Calculations on Am2(CO3)2(C2O4)·2H2O in Amm2 with DFT (r2SCAN) yield a local magnetic moment on Am of 5.58 Bohr magnetons.
With hybrid DFT (HSE06), we obtain for Li2ZnHfO4 in I-4m2 a calculated Eg^dir of 5.56 eV, a calculated band-gap energy (incl. SOC) of 4.47 eV and a calculated smallest direct gap including spin–orbit coupling (SOC) of 5.54 eV.
Calculations on monoclinic SrCu2(SeO3)2Cl2 in P21, #4 with r2SCAN shifted to the HSE06 gap yield a n(0) of 1.87, an optical permittivity ε_opt of 3.51, an optical constant n at 589 nm of 1.92, a birefringence in the long-wavelength limit of 0.038, a Δn(589 nm) of 0.042 and a Vd of 26.
With DFT (r2SCAN), we obtain for trigonal CoPt2 in P-3m1, #164 an absolute local spin moment on Co including SOC of 2.16 Bohr magnetons and an absolute local spin moment on Pt including SOC of 0.21 Bohr magnetons.